DFT results

| compound | space group | theory | remark | bulk over shear modulus | longitudinal sound speed [km/s] | transverse sound speed [km/s] | mean sound speed [km/s] | Debye temperature [K] | minimum lattice thermal conductivity [W/(m K)] |
|---|---|---|---|---|---|---|---|---|---|
| SrPd₂AsP | I4/mmm | r2SCAN | metallic, and in good metals electrons carry most of the heat | 2.67 | 4.54 | 2.27 | 2.54 | 283 | 0.70 |
| YNi₄ZnGa₂ | R3̄m | r2SCAN | metallic, and in good metals electrons carry most of the heat | 2.65 | 4.99 | 2.50 | 2.80 | 345 | 0.95 |
| LiSbO₃ | Pnna | r2SCAN | - | 1.64 | 6.23 | 3.62 | 4.01 | 540 | 1.5 |
| MgInSn₂ | P4/mmm | r2SCAN | metallic, and in good metals electrons carry most of the heat | 5.25 | 3.05 | 1.19 | 1.35 | 137 | 0.35 |
| AuNbS₂ | P6̄m2 | r2SCAN | - | 2.36 | 4.79 | 2.49 | 2.79 | 313 | 0.77 |
| ordered ScMg₀.₇₅Zn₀.₂₅ | P4/mmm | r2SCAN | metallic, and in good metals electrons carry most of the heat | 1.79 | 5.74 | 3.25 | 3.61 | 384 | 0.87 |
| Hf2FeIr | Fm-3m | r2SCAN | metallic, and in good metals electrons carry most of the heat | 2.50 | 4.37 | 2.23 | 2.50 | 291 | 0.75 |
| CaCu₂F₈ | I422 | r2SCAN | - | 5.56 | 3.64 | 1.38 | 1.57 | 198 | 0.64 |
| YPd₇Ge₂ | I4/mmm | r2SCAN | metallic, and in good metals electrons carry most of the heat | 3.14 | 4.65 | 2.20 | 2.47 | 288 | 0.77 |
| La₆Al₂C | Fm3̄m | r2SCAN | - | 1.43 | 3.70 | 2.22 | 2.46 | 237 | 0.48 |
| La2MoC2 | P42/mnm | r2SCAN | metallic, and in good metals electrons carry most of the heat | 1.93 | 5.15 | 2.85 | 3.18 | 359 | 0.87 |
| AgGeTeO₆ | C2/c | r2SCAN | - | 2.32 | 5.38 | 2.82 | 3.15 | 410 | 1.2 |